Simulation summary

[RPBE//r2SCAN+rVV10] fully dehydroxylated, siloxane-bridged α-quartz SiO2(0001) following uptake of 0.7 HCl/nm² on the clean surface, 1.44 nm² supercell (remark: a rebuilt layer, which a real surface needn't reach): shift of the vacuum level from the unmodified surface (against the potential deep in the slab) = -0.12 eV
[RPBE//r2SCAN+rVV10] rearranged configuration of the OH-covered amorphous Al2O3 surface after exchange of 5.4 OH groups per nm² for Cl, 1.11 nm² supercell (remark: a rebuilt layer, which a real surface needn't reach; one patch of a glass that a learned potential made): shift of the vacuum level from the unmodified surface (against the potential deep in the slab) = 2.76 eV